DFT results

Calculations on diffusion of aluminum along the Σ3 (111)[1-10] symmetrical tilt grain boundary in face-centered cubic iridium with RPBE (remark: the same calculation in r2SCAN missed its lab check) yield an Al_Ir–V_Ir pair migration barrier along [1-10] of 2.24 eV and an Al_Ir–V_Ir pair migration barrier along [11-2] of 2.24 eV. With r2SCAN on HSE06 geometries, we obtain for Mn on Ga's site next to Sc on Ga's site in wurtzite GaN (P63mc) (charge +2, spin 1, about Cs symmetry, nucleus: Mn with 4 N at 1.78 to 1.81 Å, part of the defect and with the most spin) (remark: not checked against measurements) a nuclear quadrupole coupling constant of ⁵⁵Mn of 8.07 MHz. With r2SCAN+rVV10, we obtain for the CoAl/Zn0.67Mg0.33O/CoAl stack in short circuit ((0001)-oriented wurtzite film, Al-terminated (001) electrodes) (8 cation planes thick, ordered alloy with zigzag chains of the rarer cation, CsCl-type CoAl strained to fit the film, single domain, planes counted from the interface that the polarization points away from) (remark: not checked against measurements; an interface reacted) a cation–anion polar displacement along the film normal in cation plane 1 of 0.61 Å, a cation–anion polar displacement along the film normal in cation plane 2 of 0.63 Å, a cation–anion polar displacement along the film normal in cation plane 3 of 0.62 Å, a cation–anion polar displacement along the film normal in cation plane 4 of 0.61 Å, a cation–anion polar displacement along the film normal in cation plane 5 of 0.60 Å and a cation–anion polar displacement along the film normal in cation plane 6 of 0.59 Å. Calculations on the reaction Zr(Me2amd)2* + 2 F* → Zr vacancy + ZrF2(Me2amd)2(g) (Me2amd = N,N'-dimethylacetamidinate) at a top Zr atom (originally bonded to 6 F; already out on the surface, 6.4 Å from its lattice site) on fluorinated monoclinic ZrO2(-111), with 18.0 F per nm² (in a rebuilt form of the surface, 1.33 nm² cell) with HSE06-D3(BJ)//r2SCAN+rVV10 (remark: not checked against measurements; includes a rearrangement of the surface; the last uptake includes an O atom's return to its site; the surface has many rebuilt forms, and lower ones may exist; the surface is metastable, as it has a lower form) yield a desorption energy (E_des) of the etch product of 4.05 eV.